r²SCAN+rVV10 run on Tl2AsHSe4 (P1) finished: NN H–Se separation = 1.48 angstrom, NN As–Se separation = 2.32 angstrom, NN Tl–Se separation = 3.11 angstrom
r²SCAN run on Hf4FeP (P4/mcc) finished: bulk modulus B0 = 138 GPa
r²SCAN run on Zr6As2N (C2/m) finished: L* value = 77, colour parameter a* = 0.00, b* coordinate in CIELAB colour space = 2, CIE 1976 a,b chroma = 2
r²SCAN run on YAu9Zn3 (C2/m) finished: enthalpy of formation = -0.34 eV/atom